DFT results

crystal	system	method	density ρ [g cm⁻³]	effective frequency of the polar phonons [1/cm]
tetragonal (P42/nmc) HfO2 with Zr on 50% of the cation sites	stress-free, one quasi-random Hf16Zr16O64 cell	r2SCAN+rVV10	8.328	178
monoclinic (P21/c) Hf0.25Zr0.75O2 with Ce on 3.12% of the cation sites	stress-free, one quasi-random Zr24Hf7CeO64 cell	r2SCAN+rVV10	6.808	344
Zn-doped monoclinic ZrO2 (P21/c) with Zn on 3.12% of cation sites and charge-compensating vacancies on 1.56% of O sites	stress-free, one quasi-random Zr31ZnO63 cell	r2SCAN+rVV10	5.781	346
Be-doped monoclinic ZrO2 (P21/c) with Be on 3.12% of cation sites and charge-compensating vacancies on 1.56% of O sites	clamped to the polar phase's (001) plane at -2% biaxial strain, in its own lowest orientation, one quasi-random Zr31BeO63 cell	r2SCAN+rVV10	5.860	365